Task: estimate the r2SCAN+rVV10 result for a freestanding sheet of S4SnTa (P21/m, no. 11) (1 layer thick) (remark: doubtful).
Answer: electronic DOS in a window of about ±0.2 eV centered on the Fermi energy 0.217 states/eV per atom

Q: What does r²SCAN give for the (110) surface of MgSc3Ir2 (P4/mmm) (4.4 Å film)?
A: The electronic DOS in a window of about ±0.2 eV centered on the Fermi energy is 0.860 states/eV per atom.

Task: estimate the HSE result for the CHfNbSn (10-10) surface (P63mc, no. 186) (8.4 Å thin film).
Answer: electronic DOS in a window of about ±0.2 eV centered on the Fermi energy 0.499 states/eV per atom

Task: estimate the GGA-PBEsol result for Br2Cl4Rb2V (I4/mmm, no. 139).
Answer: electronic DOS in a window of about ±0.2 eV centered on the Fermi energy 0.734 states/eV per atom, spin polarization near E_F 100 %, Voigt–Reuss–Hill shear modulus 6.40 GPa, E_Hill 16.57 GPa, single-crystal elastic constant C11 24.90 GPa and single-crystal elastic constant C12 6.55 GPa

Q: What does N12 give for HfN5Ti2Zr2 (I4mm, no. 107)?
A: The electronic DOS in a window of about ±0.2 eV centered on the Fermi energy is 0.407 states/eV per atom.

Q: What does GGA-PBEsol give for the AgAl3Fe2 (101) surface (P4/mmm, no. 123) (10.9 Å thin film)?
A: The electronic DOS in a window of about ±0.2 eV centered on the Fermi energy is 0.613 states/eV per atom, the spin polarization near E_F is -2.91 % and the maximum site-projected spin moment is 2.271 Bohr magnetons.

Task: estimate the HSE result for the Co4TaW (10-10) surface (P63mc, no. 186) (4.0 Å thin film).
Answer: electronic DOS in a window of about ±0.2 eV centered on the Fermi energy 0.259 states/eV per atom, spin polarization near E_F -28.98 % and maximum site-projected spin moment 2.115 Bohr magnetons

Q: What does GGA-PBEsol give for a (11-20) film of VTlF2 (about 10 Å thick (on the ordered crystal's own axes), with Al for the outermost Tl) (remark: doubtful)?
A: The electronic DOS in a window of about ±0.2 eV centered on the Fermi energy is 0.300 states/eV per atom and the spin polarization near E_F is 50.09 %.

Task: estimate the LDA result for Al5Co (P-3m1, no. 164).
Answer: electronic DOS in a window of about ±0.2 eV centered on the Fermi energy 0.481 states/eV per atom, spin polarization near E_F -12.44 % and maximum site-projected spin moment 0.466 Bohr magnetons

Task: estimate the r2SCAN+SOC result for TiMo3 (Cmmm).
Answer: electronic DOS in a window of about ±0.2 eV centered on the Fermi energy 0.835 states/eV per atom and Fermi velocity averaged over the Fermi surface 4.564 10⁵ m/s

Q: What does HISS give for a (111) thin film of Pt (t ≈ 9 Å, outermost Pt atoms replaced with Ni) (remark: doubtful: the cells may be in different spin or electronic states, so their differences needn't come from the stated change)?
A: The electronic DOS in a window of about ±0.2 eV centered on the Fermi energy is 0.373 states/eV per atom, the spin polarization near E_F is -15.41 % and the maximum site-projected spin moment is 0.981 Bohr magnetons.

Q: What does LDA give for GeLaSeY (R3m, no. 160)?
A: The electronic DOS in a window of about ±0.2 eV centered on the Fermi energy is 0.259 states/eV per atom and the Fermi velocity averaged over the Fermi surface is 3.911 10⁵ m/s.